First-principles data

| Compound | Symmetry | Case | Method | Remark | Defect formation enthalpy ΔHf [eV] |
|---|---|---|---|---|---|
| zinc-blende gallium phosphide | #216 | neutral Ga self-interstitial, 32-atom host supercell, Ga-rich regime | LDA | - | 3.59 |
| InAl3NAs3 | #8 | neutral In-on-As antisite defect (site 1 of 2), relative to the pure elements, supercell of 32 atoms | PET-OMat-S (machine-learned potential) | - | 2.48 |
| Ca2CuO2Br2 | - | neutral Br vacancy defect in a sheet, relative to the pure elements, supercell of 28 atoms | r²SCAN | doubtful | 2.78 |
| rock-salt lanthanum monoselenide | #225 | neutral N in an interstitial position, 32-atom host supercell, La-rich regime | SevenNet-l3i5 (machine-learned potential) | - | -0.75 |
| FeScO3 | #155 | neutral Sc vacancy defect, relative to the pure elements, supercell of 40 atoms | BLYP | doubtful: it includes the strain energy of another functional's geometry | 8.06 |
| GeSi2N4 | #160 | neutral Si-on-Ge antisite defect (6-fold site), relative to the pure elements, supercell of 28 atoms | r²SCAN | doubtful: it includes the strain energy of another functional's geometry | -2.54 |
| La2Al3Si | P-6m2 | neutral C interstitial, 24-atom cell, from the pure elements | PBEsol | - | 1.12 |
| Ti2SiGe | #47 | neutral Ti vacancy defect (site 1 of 2), relative to the pure elements, supercell of 32 atoms | PBE | - | 1.89 |
| Nb2VCN2 | #139 | neutral Nb vacancy defect, relative to the pure elements, supercell of 30 atoms | PBE | - | 1.22 |
| Cd2TeSe | #115 | neutral Cd vacancy defect, relative to the pure elements, supercell of 32 atoms | PBE | doubtful | 2.65 |
| Pb3ZrTi2O9 | #8 | neutral Pb-on-Ti antisite defect (5-fold site), relative to the pure elements, supercell of 30 atoms | PBE | doubtful: it includes the strain energy of another functional's geometry | 8.77 |
| B12P6As3BiSb2 | Pm | neutral As-on-B antisite (site 9 of 9), 24-atom cell, from the pure elements | rSCAN | doubtful: it includes the strain energy of another functional's geometry | 3.29 |
| Sc2In3AlN6 | #6 | neutral N vacancy defect (next to 2 Al, 3 In and 1 Sc), relative to the pure elements, supercell of 24 atoms | PBEsol | - | 2.49 |
| ytterbium (Yb) | #225 | neutral single vacancy, relative to the pure elements, supercell of 27 atoms | PET-OMat-S (machine-learned potential) | - | 1.55 |
| GeSi3C3Sn | #156 | neutral C vacancy defect (site 1 of 3), -1.5% biaxial epitaxial strain on (0001) (ordered-phase indexing), 32-atom simulation cell, elemental phases as reference | PBEsol | - | -1.43 |
| Pb2TiSnO6 | I4mm | neutral O interstitial, 30-atom cell, from the pure elements | PBE | doubtful: it includes the strain energy of another functional's geometry | 3.80 |
| TaNbAl6 | #123 | neutral Nb-on-Ta antisite defect, relative to the pure elements, supercell of 32 atoms | SevenNet-l3i5 (machine-learned potential) | - | -0.32 |
| ZrTiSe3Te | Pm | neutral Se vacancy (site 2 of 3), 24-atom cell, from the pure elements | r²SCAN+rVV10 | doubtful: it includes the strain energy of another functional's geometry | 2.49 |
| rhombohedral cesium germanium bromide | - | neutral Br vacancy defect, relative to the pure elements, supercell of 35 atoms | PET-OMAD-S (machine-learned potential) | - | 1.95 |
| Ge3Si3N8 | #174 | neutral Si-on-Ge antisite defect, relative to the pure elements, supercell of 28 atoms | PBEsol | - | -2.38 |
| CdI2-type hafnium disulfide | - | neutral S self-interstitial, (0001) biaxial strain ε = -3%, 27-atom cell, Hf-rich limit | LDA | doubtful: it includes the strain energy of another functional's geometry | 4.16 |
| PbGe3 | #115 | neutral Ge vacancy defect (next to 4 Ge), 32-atom host supercell, Ge-rich regime | r²SCAN | doubtful: it includes the strain energy of another functional's geometry | 2.46 |
| alpha-LiFeO2-type lithium indium oxide | - | neutral O vacancy defect, +1.2% biaxial (001) strain, 32-atom supercell, elemental reference states | PBEsol | - | 4.07 |
| 3C-silicon carbide | #216 | neutral H in an interstitial position, 54-atom host supercell, C-rich regime | PBEsol+D3(BJ) | doubtful: it includes the strain energy of another functional's geometry | 2.15 |
| LaIr2 | #227 | neutral La vacancy defect, 24-atom host supercell, Ir-rich regime | PET-MAD-S 1.6 (machine-learned potential) | - | 1.38 |
| NbSiC2 | #156 | neutral Nb vacancy defect (site 1 of 3), relative to the pure elements, supercell of 48 atoms | PET-MAD-S 1.6 (machine-learned potential) | - | 4.63 |
| Ti6GaPb | #187 | neutral Pb-on-Ti antisite defect (site 2 of 2), relative to the pure elements, supercell of 24 atoms | PBE | - | 1.32 |
| In2PN | P-4m2 | neutral In vacancy, 32-atom cell, from the pure elements | r²SCAN | doubtful: it includes the strain energy of another functional's geometry | 3.98 |
| La2CuO4 | Cmce | neutral Cu vacancy, 28-atom cell, from the pure elements | SevenNet-l3i5 (machine-learned potential) | - | 0.76 |
| ZrTaAlC | #164 | neutral Zr vacancy defect, relative to the pure elements, supercell of 32 atoms | PBE | doubtful | 5.45 |
| MoSi2-type FeAl2 | - | neutral O in an interstitial position, relative to the pure elements, supercell of 27 atoms | PBEsol | doubtful | -1.17 |
| TaNbN2 | #25 | neutral Ta vacancy defect, relative to the pure elements, supercell of 32 atoms | PET-MAD-S 1.6 (machine-learned potential) | - | 2.41 |